Computed values

formula	system	functional	remark	ionisation energy [eV]
SnPt2Se6	2D sheet, biaxial in-plane strain ε = +1%	DFT-PBE	-	5.7
InSbSTe2	2D sheet	DFT-PBE	doubtful	5.5
W2MoS4Se2	2D sheet, biaxial in-plane strain ε = +1%	HSE06@PBE	doubtful	6.0
SnGeBi4Se8	2D sheet	DFT-PBEsol	-	5.4
GeSSe	2D sheet	RPBE	doubtful	5.7
GeBiSbS4	2D sheet	DFT (r2SCAN)	doubtful	6.2
MoTe2	2D sheet	LAK	-	4.9
ZrS2	sheet	rSCAN	-	6.9
Mo2SeS3	2D sheet	HSE06@PBE	-	5.9
Ga2Sb2S3Te3	sheet	DFT-PBEsol	doubtful	5.0
WMoO6	2D sheet, biaxial in-plane strain ε = +2.4%	DFT (LDA)	doubtful	8.4
BiSb5Te9	sheet, +2% uniaxial strain along a shortest lattice vector, other dimensions held	HSE06@PBE	-	5.3
GeSb2Se4	2D sheet	DFT (r2SCAN)	doubtful	5.8
InSe	sheet	HSE06@PBE	-	6.4
MoSSe	sheet	DFT (LDA)	doubtful	6.3
TiS2	2D sheet	DFT-PBE	-	5.8